Simulation summary

Formula & Space group & System & Theory & Remark & Result \\
\hline
pristine molybdenum (110) substrate & - & N atom (in C2H6N; bonded to 2 C, and to 2 Mo of the surface) of the adsorbed product of the step Hf(NMe2)4 → Hf(NMe2)3* + NMe2*, coverage 0.89 per nm² & PBEsol ΔSCF on r²SCAN+rVV10 geometries & not checked against measurements; the product may have lower forms & binding-energy shift ΔE_B of the N 1s level from that of N bound to 2 C and Hf in gaseous Hf[N(CH3)2]4 after addition of the adsorbate-free surface's work function φ 0.29 eV \\
orthorhombic Hf₀.₅Zr₀.₅O₂ sandwiched between two TiN(111) electrodes with 5.6 extra O/nm² & - & N atom (bonded to 6 Ti at 2.08 to 2.15 Å; 3.0 Å from the defect's centre; 1.1 Å into the electrode from the electrode's outer plane that the polarization points away from) at an O vacancy (1.3 Å outside the electrode's outer plane that the polarization points away from) in a stack & r²SCAN ΔSCF & atoms' shifts narrowly missed their lab check; one small model of the interface; the oxide has a head-to-head domain wall & XPS binding-energy shift of N 1s from the same atom's defect-free value -0.09 eV \\
aluminum nitride AlN & - & Al-site Sc (Sc(Al)), charge 0, atom: N with 3 Al at 1.86 to 1.88 Å and 1 Sc at 2.04 Å, 2.0 Å from the defect & r²SCAN ΔSCF & such values missed their lab check & N 1s core-level shift relative to the perfect crystal -0.39 eV; N 1s BE shift due to initial-state effects, relative to the perfect lattice -0.26 eV; final-state contribution to the N 1s core-level shift relative to the perfect crystal -0.13 eV \\
amorphous InGaZnO4 with 6.9 OH per nm² & - & N atom (bonded to 2 C and Si; accepting an H bond from O) of intact adsorbed SiMe2(NMe2)2, coverage 0.86 per nm² & PBEsol ΔSCF on r²SCAN+rVV10 geometries & not checked against measurements; one small patch, and a learned potential made the glass; the surface is metastable, as it has a lower form; a bond of the surface opens & N 1s core-level shift with respect to N bound to 2 C and Si in gaseous bis(dimethylamino)dimethylsilane 0.06 eV \\
α-cristobalite SiO2(101) with 4.9 single silanols per nm² & - & N atom (in Cl2H2NSi; bonded to 2 H and Si; accepting an H bond from O, donating an H bond to O) of the adsorbed product of the step O-SiCl3* + NH3 → O-SiCl2(NH2)* + HCl (earlier: SiCl4 binds at O-H and loses Cl as HCl), coverage 0.61 per nm² & HSE06 ΔSCF on r²SCAN+rVV10 geometries & not checked against measurements; the product may have lower forms & ΔE_B(N 1s) relative to N bound to 3 H in NH₃(g) -0.45 eV \\
Si(001) with an overlayer of Si₃N₄ & - & N atom (bonded to 3 Si at 1.78 to 1.84 Å; 2.4 Å from the defect's centre; 2.5 Å into the amorphous Si3N4 from the interface) at an N vacancy (charge -1; 3.3 Å into the amorphous Si3N4 from the interface) in a stack & r²SCAN ΔSCF on HSE06 geometries & atoms' shifts narrowly missed their lab check; one small model of the interface & N 1s BE shift (reference: mean peak position inside the amorphous Si₃N₄, defect absent) -0.54 eV \\
β-Si₃N₄(0001) (6.0 NH₂/nm², 6.0 NH/nm²) & - & N atom (in C7H13HfN2; bonded to 2 H and Hf; donating an H bond to N) of the adsorbed product of the step N-Hf(C5H5)(NMe2)2* + NH3 → N-Hf(C5H5)(NH2)(NMe2)* + HNMe2 (earlier: HfCp(NMe2)3 binds at N-H and loses NMe2 as HNMe2), coverage 0.67 per nm² & r²SCAN ΔSCF on r²SCAN+rVV10 geometries & not checked against measurements; the product may have lower forms & ΔE_B(N 1s) relative to N bound to 3 H in NH₃(g) -4.14 eV; ΔBE_initial(N 1s) vs. N bonded to 3 H in NH₃(g) -1.25 eV; N 1s core-level shift minus its initial-state part, relative to N bonded to 3 H in gas-phase NH₃ -2.89 eV \\
GaN/Si₃N₄ heterostructure formed on the polar surfaces of GaN & - & N atom (bonded to 2 Si at 1.73 to 1.75 Å and 1 Ga at 1.94 Å; 3.1 Å from the defect's centre; 1.2 Å into the amorphous Si3N4 from the interface at the Ga face (0001) of GaN) at an N vacancy (charge -1; 1.4 Å into the GaN from the interface at the Ga face (0001) of GaN) in a stack & r²SCAN ΔSCF on HSE06 geometries & atoms' shifts narrowly missed their lab check; one small model of the interface; includes this model's interface dipole & N 1s BE shift (reference: mean line position inside defect-free GaN) -0.83 eV \\
(OH + H)/Si(100)-(2×1) (one pair per dimer, all OH on one side of the row) & - & N atom (in C2H6N; bonded to 2 C, and to Si of the surface) of reacted Sn(NMe2)4 (split into C6H19N3Sn (with H from the slab, on Si) and C2H6N (on Si)), coverage 0.85 per nm² & HSE06 ΔSCF on r²SCAN+rVV10 geometries & not checked against measurements; other products may be lower & N 1s core-level shift (CLS) referenced to N with 2 C and one Sn as bonded neighbors in the isolated Sn(NMe2)4 molecule -0.43 eV \\
(2×2)-O_hcp/Ru(0001) at θ_O = 0.25 & - & N atom (bonded to 2 C and Mo; N-C 1.46 Å, N-Mo 1.96 Å) of intact adsorbed Mo(NMe2)4, coverage 0.99 per nm² & PBEsol ΔSCF on r²SCAN+rVV10 geometries & not checked against measurements; partly dissociated, with a bond stretched by over 18% & core-level N 1s binding-energy shift (relative to N bonded to 2 C and Mo in gaseous Mo(NMe2)4, after adding the adsorbate-free surface's work function) 0.37 eV \\
zinc oxide ZnO & - & defect pair of O-site N and Zn-site In (N(O)–In(Zn)), charge 0, atom: N with 3 Zn at 1.93 Å and 1 In at 2.04 Å, part of the defect & r²SCAN ΔSCF & such values missed their lab check & N 1s core-level binding energy shift relative to substitutional N on the O site in charge state -1 0.92 eV; initial-state contribution to the N 1s core-level shift relative to substitutional N on the O site in charge state -1 0.93 eV; N 1s XPS shift due to final-state effects (referenced to nitrogen substituting for oxygen in the -1 charge state) -0.01 eV \\
Si₃N₄ with an overlayer of SiO₂ (model 2) & - & N atom (bonded to 1 N at 1.55 Å and 3 Si at 1.80 to 1.91 Å; 1.5 Å from the defect's centre; 6.3 Å into the amorphous Si3N4 from the interface) at an N dangling bond (backed by two Si) (charge +1; 5.3 Å into the amorphous Si3N4 from the interface) in a stack & PBEsol ΔSCF on HSE06 geometries & atoms' shifts narrowly missed their lab check; one small model of the interface & XPS binding-energy shift of N 1s from the same atom's defect-free value 2.84 eV; N 1s core-level shift in the initial-state approximation, with respect to the same atom in the absence of the defect 3.17 eV; core-hole screening contribution to the N 1s shift with respect to the same atom in the absence of the defect -0.33 eV \\
CoSi₂(111) without adsorbates, its outer trilayer consisting of one Co plane between two Si planes & - & N atom (in H7NSi3; bonded to 3 Si, and to Si of the surface) of reacted trisilylamine (split into H7NSi3 (on Co and Si), H (on Co) and H (on Co and Si)), coverage 0.91 per nm² & RPBE ΔSCF on r²SCAN+rVV10 geometries & not checked against measurements; other products may be lower & N 1s chemical shift from nitrogen bonded to 3 Si in the free SiH₃(NSi₂H₆) molecule, vacuum-referenced by adding the adsorbate-free surface's work function -0.75 eV \\
gallium nitride GaN & - & Ga-site Be (Be(Ga)), charge -1, atom: N with 1 Be at 1.83 Å and 3 Ga at 1.93 Å, 1.8 Å from the defect & HSE06 ΔSCF on r²SCAN geometries & such values missed their lab check & N 1s core-level shift relative to the perfect crystal -0.84 eV \\
Ir(111), with a quarter layer of O in fcc hollows (2×2) & - & N atom (bonded to 2 C and Ta; N-C 1.45 to 1.46 Å, N-Ta 2.04 Å; one of 2 alike) of intact adsorbed Ta(NMe2)5, coverage 0.98 per nm² & r²SCAN ΔSCF on r²SCAN+rVV10 geometries & not checked against measurements; at best metastable, as a reacted form is lower; the hole is probably overscreened in this small cell & core-level N 1s binding-energy shift (relative to N bonded to 2 C and Ta in gaseous Ta(NMe2)5, 1.45, 1.45 and 2.04 Å from its heavy neighbours, after adding the adsorbate-free surface's work function) 0.57 eV; final-state (screening) part of the N 1s shift (relative to N bonded to 2 C and Ta in gaseous Ta(NMe2)5, 1.45, 1.45 and 2.04 Å from its heavy neighbours, after adding the adsorbate-free surface's work function) -1.53 eV \\
bare TiN(100) surface & - & N atom (bonded to N, and to Ti of the surface) of intact adsorbed N2, coverage 0.86 per nm² & RPBE ΔSCF on r²SCAN+rVV10 geometries & not checked against measurements & ΔBE(N 1s) relative to N-bonded N in N₂ gas, after adding the adsorbate-free surface work function Φ -7.07 eV \\
HfO₂(001) (monoclinic, aminated, 3.8 bridging NH₂ + 3.8 bridging OH per nm²) & - & N atom (in C6H18HfN3; bonded to 2 C and Hf; one of 2 alike) of the adsorbed product of the step N-H* + Hf(NMe2)4 → N-Hf(NMe2)3* + HNMe2, coverage 0.95 per nm² & PBEsol ΔSCF on r²SCAN+rVV10 geometries & not checked against measurements; the surface is metastable, as it has a lower form; the product may have lower forms & N 1s binding energy minus that of N bonded to 2 C and one Hf in Hf(NMe2)4 gas -1.14 eV \\
C & Fd-3m & Al on C's site next to N on C's site, charge 0, atom: N with 3 C at 1.51 Å and 1 Al at 1.76 Å, part of the defect & r²SCAN ΔSCF & such values missed their lab check & N 1s core-level binding energy shift relative to substitutional N on the C site in charge state +1 -2.30 eV; initial-state contribution to the N 1s core-level shift relative to substitutional N on the C site in charge state +1 -2.81 eV; N 1s XPS shift due to final-state effects (referenced to nitrogen substituting for carbon in the +1 charge state) 0.51 eV \\
clean c-TaN(100) with a distorted structure & - & N atom (bonded to N, and to Ta of the surface) of intact adsorbed N2O, coverage 0.65 per nm² & r²SCAN ΔSCF on r²SCAN+rVV10 geometries & not checked against measurements; the thin slab distorts; the surface is metastable, as it has a lower form; the slab is probably too thin, so it may be 0.4 eV off; at best metastable, as a reacted form is lower & ΔBE(N 1s) relative to N-bonded N in N₂O gas, after adding the adsorbate-free surface work function Φ -8.06 eV; initial-state part of the N 1s XPS chemical shift relative to nitrogen bonded to one neighboring nitrogen in N₂O vapor (work function of the surface before adsorption added) -2.97 eV; N 1s binding-energy shift due to final-state effects (relative to N bonded to N in N₂O gas, with the adsorbate-free surface's work function added) -5.09 eV \\
bare RuAl(110) surface & - & N atom (in C6H15NSi; bonded to 2 C and Si) of reacted SiH3(NiPr2) (split into C6H15NSi (on Al and Ru) and 2 × H (on Ru)), coverage 1.00 per nm² & PBEsol ΔSCF on r²SCAN+rVV10 geometries & not checked against measurements; other products may be lower & N 1s core-level shift (CLS) referenced to N coordinated by 2 C and Si in gas-phase SiH₃(NiPr₂), aligned to the vacuum level by adding the adsorbate-free surface's work function -0.61 eV \\
Al₂O₃/GaN(0001) interface & - & N atom (bonded to 1 H at 1.01 Å and 3 Ga at 1.96 to 1.97 Å; bonded to the added H; 1.3 Å into the GaN from the interface at the N face (000-1) of GaN) at interstitial H (charge +1; 2.3 Å into the GaN from the interface at the N face (000-1) of GaN) in a stack & r²SCAN ΔSCF on HSE06 geometries & atoms' shifts narrowly missed their lab check; one small model of the interface; the glass has partly ordered & XPS binding-energy shift of N 1s from the same atom's defect-free value 1.18 eV \\
bare NiSi(010), in the setting Pnma, whose b is the shortest axis & - & N atom (bonded to O and Co, and to Si and Ni of the surface) of intact adsorbed Co(CO)3(NO), coverage 0.89 per nm² & r²SCAN ΔSCF on r²SCAN+rVV10 geometries & not checked against measurements; the thin slab distorts; the surface is metastable, as it has a lower form; partly dissociated, with a bond stretched by over 18%; a bond of the surface opens & N 1s CLS with the bare substrate's work function added, vs. gaseous Co(CO)₃(NO) (N site bonded to O and Co) -5.21 eV; initial-state part of the N 1s shift (relative to N bonded to O and Co in gaseous Co(CO)3(NO), after adding the adsorbate-free surface's work function) -2.19 eV; final-state (screening) part of the N 1s shift (relative to N bonded to O and Co in gaseous Co(CO)3(NO), after adding the adsorbate-free surface's work function) -3.02 eV \\
bare NiAl(110) surface & - & N atom (bonded to 3 C and Al) of intact adsorbed AlH3(NMe3), coverage 1.08 per nm² & RPBE ΔSCF on r²SCAN+rVV10 geometries & not checked against measurements; the hole is probably overscreened in this small cell & core-level N 1s binding-energy shift (relative to N bonded to 3 C and Al in gaseous AlH3(NMe3), after adding the adsorbate-free surface's work function) -0.39 eV \\
amorphous Al₂O₃ bearing 7.2 OH groups per square nanometer & - & N atom (in C8H25MoN4; bonded to H, 2 C and Mo; donating an H bond to O) of reacted Mo(NMe2)4 (turned into C8H25MoN4 (with H from the slab, on O)), coverage 0.90 per nm² & HSE06 ΔSCF on r²SCAN+rVV10 geometries & not checked against measurements; one small patch, and a learned potential made the glass; the surface is metastable, as it has a lower form; other products may be lower & core-level N 1s binding-energy shift (relative to N bonded to 2 C and Mo in gaseous Mo(NMe2)4) 1.91 eV \\